Simulation summary

When L10 PtZn [P4/mmm] ((101) top surface, current in that plane and perpendicular to [010], single crystal with fully diffuse surfaces) is calculated with r2SCAN + a Boltzmann size-effect model (remark: not checked against measurements; its bulk resistivity comes from a calculation that missed its lab check), the square-wire resistivity at 295 K (5 nm wide) is 23.4 μΩ cm, the square-wire resistivity at 295 K (10 nm wide) is 13.2 μΩ cm and the square-wire resistivity at 295 K (20 nm wide) is 7.96 μΩ cm. We ran DFT (PBEsol) on a rocksalt SrO/BaO (110) superlattice (cation planes per layer: 1 and 1 alternating, stress: 0, space group: P4mm, axes: pseudocubic, a ≤ b) (remark: the same calculation in PBEsol on the r2SCAN+rVV10 structure missed its lab check) and found that its optical permittivity along a is 4.13, its optical permittivity along b is 4.13 and its optical permittivity along c is 4.10. When the reaction Ni(iPr-dad)2(g) + 2 SiH4(g) → NiSi2(s) + 4 CH3C(CH2)NH2(g) + 2 C2H4(g) + 2 H2(g) (iPr-dad: 1,4-diisopropyl-1,4-diazabutadiene) is calculated with ωB97M-V with measured sublimation enthalpies and rev-vdW-DF2's formation energy of the solid (remark: this method missed its lab check), the reaction enthalpy at 298 K is -0.28 eV. When the reaction Si-H* + B2H6 → Si-B2H5* + H2 on dimerized Si(100)-(2×1) surface saturated with one H atom per dimer atom (at a gas pressure of 10 Pa, in a 1.18 nm² simulation cell) is calculated with transition-state theory on HSE06-D3(BJ)//r2SCAN+rVV10 (remark: r2SCAN+rVV10 missed its lab check on sticking probabilities; a lower path may exist; other bonds change too), the Arrhenius activation energy of the reaction from the adsorbed state (250 °C) is 1.35 eV, the log10 of the rate constant of the reaction from the adsorbed state in s⁻¹ (250 °C) is -0.5, the log10 of the reverse rate constant in s⁻¹ (250 °C) is 11.9 and the log10 of the reaction probability per collision (250 °C) is -13.4. We ran RPBE on an N dangling bond (backed by three Ga) near the interface of SiO2 on the polar faces of Al0.25Ga0.75N (1.0 Å into the Al0.25Ga0.75N from interface 2, the N face, (000-1), of Al0.25Ga0.75N against SiO2, total charge 0, reaction: N• + H2 → N-H + H) (remark: one path at one site in one model; not checked against measurements) and found that its energy of the initial state relative to the neutral dangling bond alone and H2 in the gas is 1.08 eV, its energy of the transition state relative to the neutral dangling bond alone and H2 in the gas is 1.36 eV, its energy of the final state relative to the neutral dangling bond alone and H2 in the gas is 0.67 eV and its reaction energy from separated reactants to separated products is 0.24 eV. We ran r2SCAN+rVV10 on the band of the O-H stretch of weakly hydrogen-bonded OH bonded to Si (2 modes per cell) on amorphous SiO2 bearing 2.1 O-bound trimethylsilyl (TMS) groups and 2.1 OH per square nanometer (1.5 nm² supercell) (remark: such values missed their lab check in r2SCAN+rVV10; one small patch, and a learned potential made the glass) and found that its harmonic wavenumber of the band's lowest mode is 3719 cm-1, its harmonic wavenumber of the band's highest mode is 3734 cm-1, its harmonic wavenumber (as seen by a field normal to the surface) is 3720 cm-1 and its harmonic wavenumber (as seen by a field parallel to the surface) is 3729 cm-1. When an O atom (bonded to 1 In and 2 Ga at 1.82 to 2.23 Å) in amorphous InGaZnO4 of low density (4.75 g/cm³) (defect-free, quenched sample 8) is calculated with LAK on r2SCAN geometries (remark: such values missed their lab check; a learned potential made the glass), the quadrupole coupling C_Q of ¹⁷O is 4.75 MHz. When the reaction O-H* + Hf(NMe2)4 → O-Hf(NMe2)3* + HNMe2 (Hf(NMe2)4 = tetrakis(dimethylamido)hafnium) at a full inhibitor layer of acetic acid (bound by AcOH + OH* → C2H3O2* + H2O; 4.1 per nm²), less one molecule per cell, on a-TiO2 with a surface OH coverage of 4.1 per nm² (1.46 nm² surface unit cell) is calculated with rev-vdW-DF2//r2SCAN+rVV10 (remark: not checked against measurements; from a constrained structure, not a true saddle; one patch of a glass that a learned potential made), the transition-state energy (relative to the separated reactants) is -1.08 eV and the shift of the transition-state energy by the inhibitor (inhibited less uninhibited surface, each at its best site) is 0.69 eV. When the reaction SiICH2CHCH2* → CH2CHCH2* + SiI* on Si-terminated MnP-type RhSi(011) (axes b < a < c) is calculated with RPBE//rev-vdW-DF2 (remark: not checked against measurements), the reaction energy (each species adsorbed separately) is -0.07 eV. We ran ωB97M-V with measured sublimation enthalpies and rev-vdW-DF2's formation energy of the solid on the reaction MoCl4(g) + Si3H8(g) → MoSi2(s) + SiCl4(g) + 4 H2(g) (remark: this method missed its lab check) and found that its reaction enthalpy at 298 K is -5.83 eV. We ran HSE06 on r2SCAN+rVV10 geometries on substitutional nitrogen at the O site in the 180° polarization domain wall lying on (100) in Pca2_1 HfO2 (tetragonal order retained and polar layers in registry across the DW, defect charge -1, site (0.25, 0.25, 0.25) of the nonpolar reference cell, O site coordination 4, 1 defect/51 Å² of DW) (remark: not checked against measurements; uncorrected for its images' field, which can attract the wall) and found that its size of its energy difference between the two domains is 0.005 eV. When the aqueous oxidation of the Si-Ge bond of Si(GeH3)(OH)2-GeH3 (a cluster model of SiGe) by peracetic acid (3 further explicit waters, etchant at 1 mol/L, multistep oxidation) is calculated with LC-ωPBE-D3(BJ)/SMD//B3LYP-D4 (remark: this method missed its lab check; the change with temperature is unreliable; ωB97M-V's barriers for Ge and SiGe are far above those from measured etch rates), the log10 of the Eyring rate per bond in s⁻¹ (80 °C, 1 mol/L of etchant) is -1.5. When the (V_O–H_i) defect complex in wurtzite zinc oxide [P6_3mc, no. 186] (μ_tot(q = +2) = 1 μB, μ_tot(q = +1) = 0 μB, q = +1 in a metastable atomic configuration) is calculated with HSE06 hybrid DFT (remark: one charge is never the lowest (negative U); the pair isn't bound at some charges; such energies were too low in their lab check), the vertical emission energy if radiative (electron capture at charge +2) is 0.58 eV and the vertical photoionization energy (hole release from charge +2) is 1.97 eV. We ran ωB97M-V/C-PCM//B3LYP-D4 on the Si-Si oxidation step for Si in HCl/H2O2/H2O solution (cluster model: Si(SiH3)(OH)2-SiH3) (stepwise oxidation mechanism, with 3 additional explicit waters, etchant as a preformed complex at 1 M) (remark: this method missed its lab check; in ωB97M-V/SMD it lies below a neighboring minimum, so is no barrier from that side) and found that its Gibbs energy of the first transition state relative to the separated reactants (Si-O forms and H transfer, 25 °C) is 50.0 kJ/mol. We ran scalar-relativistic MP2 on an isolated system of one neutral boron atom and one neutral iridium atom (different orbitals for different spins, lowest state found) (remark: unlike r2SCAN's) and found that its net number of unpaired spins (1.5 Å apart) is 0.00. When w-Zn0.67Mg0.33O with 2.08% Sn and 2.08% compensating vacancies on the cation sublattice (stress-free, Zn30Mg16SnO48 SQS supercell, one configuration) is calculated with r2SCAN+rVV10 (remark: not checked against measurements), the static permittivity perpendicular to c (at fixed strain) is 7.40 and the static permittivity along c (at fixed strain) is 9.96.